Computed values

formula	system	functional	remark	result
oxygen vacancy (V_O) in amorphous gallium zinc oxide with Ga:Zn = 1:5	number of atoms: 150, sample index: 3, Fermi level: CBM, reference: ½O2	HSE06	a learned potential made the glass; not checked against measurements	E_form,min + E_mig (long-range), charge +2 4.70 eV
InGaZnO4 (amorphous, low density, 5.24 g/cm³)	Zn atom (neighbours O at 1.93, 2.03 and 2.05 Å; H at 1.69 Å; nearest metal Zn at 3.06 Å; 1.69 Å from the defect) at interstitial H (charge -1; as H on metal; nearest metals Zn at 1.7 Å, Zn at 1.8 Å, In at 3.1 Å, In at 3.4 Å and Zn at 3.7 Å)	r²SCAN ΔSCF	not checked against measurements; a learned potential made the glass; the structure isn't a minimum in HSE06; usually not the lowest form at this charge; includes a lasting rearrangement of the glass; without the cell's charged background, about 0.2 eV higher per unit of positive charge	Zn 2p BE shift vs. mean Zn BE of the defect-free film 0.39 eV